Calculated properties

## NbTa$_{4}$C$_{4}$ (I4/m, #87)
DFT-PBEsol results
remark: without LO-TO splitting
highest-frequency Γ mode without LO–TO splitting: 726 cm-1

## Ga$_{2}$Cu$_{2}$ScMg (P$\bar{3}$m1, #164), Au substitutional on Cu, 1 in 12
DFT (r2SCAN) results
lattice parameter a: 4.273 angstrom
unit-cell parameter c: 6.137 angstrom
average distance from the dopant site to its 3 nearest neighbors: 2.570 angstrom
relative change in volume per atom: 1.135 %

## AuMoV$_{2}$ (P4/mmm, #123), (110)-oriented surface, 4.4 Å film
HISS results
calculated band gap: 0.00 eV

## ZrYSb (I4/mmm, #139), neutral Zr vacancy, 30-atom cell, from the pure elements
r²SCAN+SOC results
remark: doubtful: it includes the strain energy of another functional's geometry
formation energy: 1.29 eV

## CdRaSbF (P4/nmm, #129), neutral Sb vacancy, 32-atom cell
DFT (r2SCAN) results
mean outward displacement of first-shell atoms from the defect site: -0.279 angstrom
max. displacement of host atoms: 0.279 angstrom

## MgPbSnS3 (P3m1), (11-20) surface, 7.9 Å film
DFT (LDA) results
remark: doubtful: it includes the strain energy of another functional's geometry
surface energy: 0.51 J/m²

## W$_{2}$BaO$_{6}$ (C2/m, #12), K substitutional on Ba, 1 in 4
DFT (r2SCAN) results
substitution energy: 3.28 eV

## Pt$_{3}$IrSb$_{8}$ (R$\bar{3}$, #148), neutral Sb vacancy (next to 3 Pt and 1 Sb), 24-atom cell, from the pure elements
PET-OMAD-S (machine-learned potential) results
formation energy: 2.91 eV

## Zr4Pd3PtIn8 (I4/mmm)
hybrid DFT (HSE06) results
DOS near E$_{F}$ (about ±0.4 eV): 0.356 states/eV per atom

## CdZnTe2 (R3m), neutral Te vacancy (site 5 of 8), 48-atom cell, from the pure elements
hybrid DFT (HSE06) results
remark: doubtful: it includes the strain energy of another functional's geometry
formation energy: 2.41 eV

## hexagonal CdSe, vanadium substitutional on Cd, 1 in 18
TASK results
total spin magnetic moment of the cell: 3 μB
max. atomic spin moment m$_{s}$: 2.593 μB

## AlZr$_{4}$N$_{2}$ (Cmcm, #63), O substitutional on N, 1 in 8
DFT (r2SCAN) results
DOS near E$_{F}$ (about ±0.4 eV): 0.409 states/eV per atom

## chalcopyrite AlCuTe$_{2}$, Ru substitutional on Cu, 1 in 8
hybrid DFT (HSE06) results
remark: doubtful: the run may have ended in a false, metastable or unconverged electronic or spin state
calculated width of the largest electronic gap close to E$_{F}$: 0.239 eV
calculated E$_{LUMO}$ − E$_{HOMO}$: 0.000 eV
total spin magnetic moment of the cell: 1 μB
max. atomic spin moment m$_{s}$: 0.777 μB
measured: undoped AlCuTe2 (I-42d): band gap = 2.06 eV (approximate)

## ordered Hf$_{0.5}$Zr$_{1.5}$Au (P4mm, #99), (110)-oriented surface, 9.2 Å film
r²SCAN+rVV10+SOC results
DOS near E$_{F}$ (about ±0.2 eV): 1.288 states/eV per atom

## Pb2SnS3, (100) film, about 8 Å thick ({110} on the underlying cubic axes), with Hg for the outermost Pb
vdW-DF3-opt1 results
IP: 5.28 eV

## Cr3Si-type AlNb$_{3}$
DFT (LDA) results
DOS near E$_{F}$ (about ±0.4 eV): 1.276 states/eV per atom

## Cs3K2AuAs2 (R-3m), (11-20) surface, 11.9 Å film
r²SCAN+SOC results
remark: doubtful: it includes the strain energy of another functional's geometry
surface energy: 0.32 J/m²

## GaAl$_{2}$Ir$_{2}$La$_{2}$ (C2/m, #12)
PET-OMAD-S (machine-learned potential) results
enthalpy of formation: -0.78 eV atom⁻¹

## Li3SbNi2O6 (C2/m), (010) surface, 13.4 Å film
DFT-PBEsol results
CBM depth below vacuum: 4.45 eV

## InGa7P7As (Cm), neutral Ga-on-P antisite (site 1 of 4), 32-atom cell
hybrid DFT (HSE06) results
calculated width of the largest electronic gap close to E$_{F}$: 1.265 eV
calculated E$_{LUMO}$ − E$_{HOMO}$: 0.000 eV

## WTa$_{5}$ (Cmmm, #65), (010)-oriented surface, 13.9 Å film
r²SCAN+SOC results
DOS near E$_{F}$ (about ±0.2 eV): 1.210 states/eV per atom

## V$_{2}$MnBaLi$_{2}$O$_{8}$ (P$\bar{3}$, #147), neutral O vacancy (5-fold site), 42-atom cell
DFT (r2SCAN) results
remark: doubtful: the cell's symmetry or starting geometry may have kept it from a lower structure
mean outward displacement of first-shell atoms from the defect site: 0.729 angstrom
max. displacement of host atoms: 0.762 angstrom

## SnSc$_{6}$GeN (F$\bar{4}$3m, #216)
SCAN results
remark: doubtful: it includes the strain energy of another functional's geometry
enthalpy of formation: -0.89 eV atom⁻¹

## TiBr2I (Cmcm), Sn substituting for Ti, 1 in 8
rVV10 results
spin polarisation of the electronic states near the Fermi level: 23.87 %
max. atomic spin moment m$_{s}$: 0.830 μB